{"compound": "MgPt2Si2", "space_group": "C2/m, monoclinic", "method": "DFT-HSE06", "bulk modulus [GPa]": 148}
{"compound": "NaSrSeCl", "space_group": "R3m, rhombohedral", "method": "DFT-r2SCAN", "atomic volume [Å³ per atom]": 28.1}